First-principles data

Crystal	Symmetry	System	Functional	Mean density of states in a window of roughly ±0.4 eV centred on EF [states/eV per atom]
TaWO4	Cmmm, no. 65	chlorine incorporated on the oxygen sublattice (next to 1 Ta and 2 W), dopant: Cl, 25%	DFT-r2SCAN	0.364